Mn2Rh (space group #62) by DFT (r2SCAN) → Mn 3d projected DOS at the Fermi level (states/eV per Mn atom) 0.24, Rh 4d projected DOS at the Fermi level (states/eV per Rh atom) 0.36
Cr2Rh3Ir3 (space group #47) by DFT (r2SCAN) → Cr 3d projected DOS at the Fermi level (states/eV per Cr atom) 0.88, Rh 4d projected DOS at the Fermi level (states/eV per Rh atom) 0.73, Ir 5d projected DOS at the Fermi level (states/eV per Ir atom) 0.75